{"formula": "InGaZnO4 with an amorphous structure", "case": "In atom (with a share of the trapped electrons; neighbours O at 2.10, 2.17, 2.21 and 2.33 Å; H at 1.93 Å; nearest metal In at 2.98 Å; 1.68 Å from the defect) at an O vacancy holding one H (charge -1; as H on metal; the missing O was bonded to 3 In; nearest metals In at 1.7 Å, In at 1.8 Å, In at 2.2 Å, Zn at 3.1 Å and In at 3.2 Å)", "xc": "r²SCAN ΔSCF", "remark": "not checked against measurements; a learned potential made the glass; it may ionize in a larger cell; metals trap two of the electrons, and in HSE06 such forms are almost never as stable as charge +1; without the cell's charged background, about 0.2 eV higher per unit of positive charge", "core-level In 3d binding-energy shift (relative to its element's mean in the defect-free film) [eV]": -0.67}
{"formula": "amorphous In-Ga oxide (In:Ga = 3:1)", "case": "In atom (with a share of the trapped electrons; neighbours O at 2.06, 2.13, 2.23 and 2.27 Å; nearest metal In at 2.71 Å; 2.03 Å from the defect) at an O vacancy with one H 3.7 Å away (charge -1; as H on metal; the missing O was bonded to 2 In and 1 Ga; the metals nearest to the vacant site are In at 2.0 Å, In at 2.0 Å, In at 3.4 Å, In at 3.4 Å and In at 3.5 Å)", "xc": "r²SCAN ΔSCF", "remark": "not checked against measurements; a learned potential made the glass; metals trap two of the electrons, and in HSE06 such forms are almost never as stable as charge +1; without the cell's charged background, about 0.2 eV higher per unit of positive charge", "core-level In 3d binding-energy shift (relative to its element's mean in the defect-free film) [eV]": -0.25}
{"formula": "amorphous In-Ga-Zn oxide (In:Ga:Zn = 2:1:3)", "case": "In atom (neighbours O at 2.08, 2.25, 2.26, 2.27 and 2.29 Å; H at 1.97 Å; nearest metal Zn at 2.91 Å; 1.97 Å from the defect) at an O vacancy holding one H (charge -1; as H on metal; the missing O was bonded to 3 In and 1 Zn; nearest metals In at 2.0 Å, In at 2.1 Å, Zn at 2.4 Å, Zn at 3.2 Å and Zn at 3.2 Å)", "xc": "r²SCAN ΔSCF", "remark": "not checked against measurements; a learned potential made the glass; it may ionize in a larger cell; metals trap two of the electrons, and in HSE06 such forms are almost never as stable as charge +1; includes a lasting rearrangement of the glass; without the cell's charged background, about 0.2 eV higher per unit of positive charge", "core-level In 3d binding-energy shift (relative to its element's mean in the defect-free film) [eV]": -0.02}
{"formula": "amorphous HfO2 on amorphous InGa3Zn2O8", "case": "In atom (bonded to 4 O at 2.06 to 2.49 Å and 1 N at 2.17 Å; bonded to the added N; 6.0 Å into the amorphous InGa3Zn2O8 from the other interface) at an O vacancy with added N (charge 0; spin moment 1 μB; 6.4 Å into the amorphous InGa3Zn2O8 from the interface) in a stack", "xc": "HSE06 ΔSCF", "remark": "atoms' shifts narrowly missed their lab check; one small model of the interface; the mean of any spin-split line", "core-level In 3d binding-energy shift (relative to the mean line inside the amorphous InGa3Zn2O8 without the defect) [eV]": 0.07}
{"formula": "amorphous indium-gallium oxide (1:5 In:Ga)", "case": "In atom (neighbours O at 2.06, 2.10, 2.12, 2.15 and 2.33 Å; nearest metal Ga at 2.94 Å), defect-free, quenched sample 7", "xc": "r²SCAN ΔSCF", "remark": "not checked against measurements; a learned potential made the glass", "core-level In 3d binding-energy shift (relative to its element's mean in the defect-free film) [eV]": 0.12}
{"formula": "amorphous In-Ga oxide (In:Ga = 1:1)", "case": "nearest metal to an H on metal at an O vacancy holding one H (charge -1; with two electrons trapped on metals)", "xc": "r²SCAN ΔSCF", "remark": "not checked against measurements; a learned potential made the glass; without the cell's charged background, about 0.2 eV higher per unit of positive charge; most sites may ionize in a larger cell; some sites aren't minima in HSE06; most sites are probably less stable than at charge +1", "core-level In 3d binding-energy shift (relative to its element's mean in the defect-free film, mean over 12 sites where that is In) [eV]": -0.22, "core-level In 3d binding-energy shift (relative to its element's mean in the defect-free film, lowest of 12 sites where that is In) [eV]": -0.74, "core-level In 3d binding-energy shift (relative to its element's mean in the defect-free film, highest of 12 sites where that is In) [eV]": 0.02, "core-level In 3d binding-energy shift (relative to its element's mean in the defect-free film, mean over the 9 sites where it's bonded to 4 O and 1 H) [eV]": -0.19, "core-level In 3d binding-energy shift (relative to its element's mean in the defect-free film, mean over the 3 sites where it's bonded to 5 O and 1 H) [eV]": -0.30}
{"formula": "amorphous InGaZnO4 with an amorphous SiO2 overlayer (model #2)", "case": "In atom (bonded to 6 O at 2.01 to 2.48 Å; 1.6 Å from the defect's centre; 2.5 Å into the amorphous InGaZnO4 from the interface) at a Ga vacancy with added H (charge 0; 1.3 Å into the amorphous InGaZnO4 from the interface) in a stack", "xc": "PBEsol ΔSCF on HSE06 geometries", "remark": "atoms' shifts narrowly missed their lab check; one small model of the interface; includes a wider rearrangement of the stack; atoms move off their sites", "core-level In 3d binding-energy shift (relative to the same atom without the defect) [eV]": -0.74, "initial-state part of the In 3d shift (relative to the same atom without the defect) [eV]": -0.55, "final-state (screening) part of the In 3d shift (relative to the same atom without the defect) [eV]": -0.19}
{"formula": "amorphous oxide with a metal composition of In:Ga:Zn = 1:4:1", "case": "In atom (with a share of the trapped electrons; neighbours O at 2.15, 2.18, 2.22 and 2.24 Å; nearest metal Zn at 2.84 Å; 1.71 Å from the defect) at an O vacancy (charge 0; the missing O was bonded to 1 In, 1 Ga and 2 Zn; nearest metals Zn at 1.7 Å, In at 1.7 Å, Zn at 1.8 Å, Ga at 2.4 Å and Ga at 3.6 Å)", "xc": "LAK ΔSCF on r²SCAN geometries", "remark": "not checked against measurements; a learned potential made the glass", "core-level In 3d binding-energy shift (relative to its element's mean in the defect-free film) [eV]": -0.18}
{"formula": "amorphous indium-zinc oxide (2:1 In:Zn)", "case": "In atom (neighbours O at 2.11, 2.20, 2.20 and 2.23 Å; H at 1.80 Å; nearest metal In at 3.14 Å; 1.8 Å from the defect) at an O vacancy holding one H (charge +1; as H on metal; the missing O was bonded to 3 In and 1 Zn; nearest metals In at 2.3 Å, In at 2.4 Å, In at 2.4 Å, Zn at 2.7 Å and In at 2.9 Å)", "xc": "r²SCAN ΔSCF", "remark": "not checked against measurements; a learned potential made the glass; the structure isn't a minimum in HSE06; includes a lasting rearrangement of the glass; without the cell's charged background, about 0.2 eV higher per unit of positive charge", "core-level In 3d binding-energy shift (relative to its element's mean in the defect-free film) [eV]": 0.14}
{"formula": "amorphous indium-gallium oxide (2:1 In:Ga)", "case": "In atom (neighbours O at 2.11, 2.12, 2.17, 2.19, 2.21 and 2.25 Å; nearest metal In at 3.05 Å; 3.69 Å from the defect) at an O vacancy (charge +2; the missing O was bonded to 2 In and 2 Ga; nearest metals In at 1.8 Å, Ga at 2.1 Å, In at 2.2 Å, Ga at 2.6 Å and Ga at 3.4 Å)", "xc": "HSE06 ΔSCF on r²SCAN geometries", "remark": "not checked against measurements; a learned potential made the glass; includes a lasting rearrangement of the glass; without the cell's charged background, about 0.2 eV higher per unit of positive charge", "core-level In 3d binding-energy shift (relative to its element's mean in the defect-free film) [eV]": -0.69}
{"formula": "a-Al2O3 on a-In3GaZn2O8", "case": "In atom (bonded to 4 O at 2.08 to 2.16 Å and 1 N at 2.19 Å; bonded to the added N; 6.4 Å into the amorphous In3GaZn2O8 from the interface) at an O vacancy with added N (charge +1; 7.0 Å into the amorphous In3GaZn2O8 from the interface) in a stack", "xc": "HSE06 ΔSCF", "remark": "atoms' shifts narrowly missed their lab check; one small model of the interface; includes a wider rearrangement of the stack", "core-level In 3d binding-energy shift (relative to the same atom without the defect) [eV]": 0.44}
{"formula": "amorphous oxide with a metal composition of In:Ga:Zn = 1:2:1", "case": "In atom (with a share of the trapped electrons; neighbours O at 2.11, 2.22 and 2.59 Å; nearest metal Zn at 2.64 Å; 3.1 Å from the defect) at interstitial H (charge -1; as a hydroxyl; nearest metals In at 2.6 Å, In at 2.6 Å, Ga at 2.7 Å, Ga at 2.8 Å and Ga at 3.0 Å)", "xc": "LAK ΔSCF on r²SCAN geometries", "remark": "not checked against measurements; a learned potential made the glass; metals trap two of the electrons, and in HSE06 such forms are almost never as stable as charge +1; includes a lasting rearrangement of the glass; without the cell's charged background, about 0.2 eV higher per unit of positive charge", "core-level In 3d binding-energy shift (relative to its element's mean in the defect-free film) [eV]": 0.38}